vdW-DF2 gives atomic Br adsorbed on bare Ir(111) (coverage 0.98 per nm²) (remark: the same calculation in r2SCAN+rVV10 missed its lab check) an adsorption energy (negative if bound) of -2.41 eV and an adsorption energy (against half a free Br2 molecule) of -1.35 eV. PBE0-D3(BJ)//ωB97X-D3(BJ) gives cleavage of the InBr3–C2H4 bond in gas-phase InBr3(C2H4) (remark: not checked against measurements) a bond dissociation energy at 0 K of 0.53 eV. B2GP-PLYP-D3(BJ)//ωB97X-D3(BJ) gives gaseous RhO⁺ (triplet, cation of: rhodium monoxide) an electronic energy of the quintet relative to the triplet of 0.91 eV. RPBE on r2SCAN+rVV10 geometries gives isolated Bi atom on substrate-free 1H-MoSe2 single layer with two side-by-side through-thickness Se divacancies (remark: the same calculation in r2SCAN+rVV10 missed its lab check) a binding energy (at its deepest site, against the free atom, positive if bound) of 2.28 eV, an energy relative to the free atom (at the transition state for passing through) of 0.17 eV, an energy relative to an adatom on the pristine sheet (at its deepest site) of -2.32 eV and an energy relative to an adatom on the pristine sheet (at the transition state for passing through) of 0.13 eV. hybrid DFT (HSE06) predicts that Mo:HfO2, tetragonal P42/nmc, 6.25% cation-site substitution with 3.12% cation-site vacancies as charge compensation (zero pressure, one Hf29Mo2O64 SQS) (remark: not checked against measurements; the tetragonal cell is distorted, and is tetragonal only on average) has a computed band gap (counting any defect levels) of 3.66 eV. ωB97X-D3(BJ) gives gaseous Al(hfac)⁺ (doublet, cation of: (hexafluoroacetylacetonato)aluminium) a Hirshfeld charge on the Al atom of 0.84 e, a Hirshfeld charge on the hexafluoroacetylacetonato ligand of 0.16 e, a Hirshfeld spin population on the Al atom of 0.90 and a Hirshfeld spin population on the hexafluoroacetylacetonato ligand of 0.10. PBEsol on HSE06 geometries predicts that the boron-vacancy pair (B_Si–Va_Si) in silicon (Si) (charge 0, spin 1/2, about Cs symmetry, nucleus: Si with 4 Si at 2.36 Å, 5.9 Å from the atom with the most spin, mean of 2 alike) (remark: the isotropic part lacks core polarization) has an isotropic ²⁹Si hyperfine coupling a of -13.4 MHz and an axial ²⁹Si hyperfine coupling b (A∥ = a + 2b) of -2.00 MHz. HSE06 ΔSCF on r2SCAN+rVV10 geometries gives a surface Hf atom (bonded to 6 O, and to O of the adsorbate; 3.3 Å below the adsorbate-free surface's top heavy atom) beside intact adsorbed Si(OEt)4 on HfO2 (amorphous, 6.7 surface OH per nm²) (adsorbed at an areal density of 0.84/nm²) (remark: its lab check passed, but had no case like this; one small patch, and a learned potential made the glass; a bond of the surface opens; less sure for a transition metal in a compound) a core-level Hf 4f7/2 binding-energy shift (relative to the substrate's own line) of 0.50 eV. DFT (PBEsol) gives Pd at the Cu(111)/TiN(111) coincidence interface with Ti-terminated TiN (solute coverage 1 atom per 0.66 nm², 4:3 coincidence cell, 30° rotation, TiN strained -2.4% and -2.4%) (remark: the same calculation in r2SCAN missed its lab check; an idealized interface, with no sites tried inside the TiN; the conductor would break within itself first) a Rice-Wang change in the work of separation per solute atom (negative if embrittling) (solute on the Cu fracture surface) of 0.13 eV. scalar-relativistic ωB97M-V predicts that a neutral Ni atom interacting with a neutral Tc atom in vacuum (lowest electronic state found, relative to the separated-atom limit) (remark: not checked against measurements) has an interaction energy (0.7 Å apart) of 546.3 eV, an interaction energy (0.8 Å apart) of 308.4 eV, an interaction energy (0.9 Å apart) of 181.5 eV, an interaction energy (1 Å apart) of 108.9 eV, an interaction energy (1.1 Å apart) of 65.57 eV and an interaction energy (1.2 Å apart) of 39.33 eV. ωB97M-V gives the gas-phase reaction Cu(iPr-amd)2 + H2O → Cu(OH)(iPr-amd) + HiPr-amd (iPr-amd: N,N'-diisopropylacetamidinato) (remark: not checked against measurements; the saddle lies below the separated products; the reactants first form a complex; the barrier from the reactants' complex may be much higher) an activation enthalpy at 298 K (one step, from separated reactants) of -34.8 kJ/mol, a Gibbs energy of activation at 298 K and 1 bar (one step, from separated reactants) of 15 kJ/mol, a Gibbs energy of activation at 500 K and 1 bar (one step, from separated reactants) of 49 kJ/mol, a Gibbs energy of activation at 700 K and 1 bar (one step, from separated reactants) of 82 kJ/mol and an activation entropy at 298 K and 1 bar (one step, from separated reactants) of -168 J/(mol K). RPBE//rev-vdW-DF2 predicts that an adlayer of atomic Cl on Si-terminated tetragonal WSi2(112) (1.24 nm² cell) (remark: not checked against measurements) has a mean formation energy per adsorbate (0.8 per nm², against Cl2(g)) of -2.19 eV, a mean formation energy per adsorbate (3.2 per nm², against Cl2(g)) of -2.14 eV and a mean formation energy per adsorbate (4.8 per nm², against Cl2(g)) of -2.08 eV. hybrid DFT (HSE06) gives indium monotelluride (InTe) (Fm-3m) (structure optimized with r2SCAN) (remark: without dispersion, so weakly bound layers or chains may lie too far apart) a ballistic conductance per area (across the (001) plane) of 0.556 ×10¹⁵ S/m², a ballistic conductance per area (across the (110) plane) of 0.625 ×10¹⁵ S/m² and a ballistic conductance per area (across the (111) plane) of 0.645 ×10¹⁵ S/m². harmonic transition-state theory on optB88-vdW//rev-vdW-DF2 gives the dissociation of adsorbed SiH2F2 into adsorbed SiH2F and F on Mo/Si-terminated tetragonal MoSi2(110) (remark: the same calculation in rev-vdW-DF2 missed its lab check on barriers; it probably has a faster way to split) a log10 of the forward rate constant in s⁻¹ (200 °C) of 5.0, a log10 of the forward rate constant in s⁻¹ (300 °C) of 6.4, a log10 of the forward rate constant in s⁻¹ (400 °C) of 7.4, a log10 of the backward rate constant in s⁻¹ (300 °C, per site at unit coverages) of 9.5 and a log10 of the reaction probability per collision from the gas (300 °C) of -0.3. DFT (LDA) predicts that polar orthorhombic (Pca21) HfO2 with Ca on 6.25% of the cation sites and Mo on 6.25% of the cation sites (stress-free, one quasi-random Hf28Ca2Mo2O64 cell, uniform polarization reversal with oxygen crossing the cation planes, through Pbcm) (remark: not checked against measurements) has a switching barrier of 143.9 meV per formula unit, an energy of the reversed state relative to the start, with the dopants left in place of 1.8 meV per formula unit and a spontaneous polarization (half the charge switched along c) of 67.2 μC/cm². optB88-vdW//r2SCAN+rVV10 gives the reaction Mo(NtBu)2(NMe2)2 → Mo(NtBu)2(NMe2)* + NMe2* (Mo(NtBu)2(NMe2)2 = bis(tert-butylimido)bis(dimethylamido)molybdenum) on clean (0001) surface of ruthenium (1.57 nm² of surface per supercell) (remark: r2SCAN+rVV10 missed its lab check on barriers; a higher saddle may lie on the way; the saddle covers only part of the step; the saddle may be that of another motion) an activation barrier (from the adsorbed state) of 0.00 eV, a transition-state energy (relative to the separated reactants) of -3.35 eV and a largest barrier from a minimum on the path itself of 0.11 eV.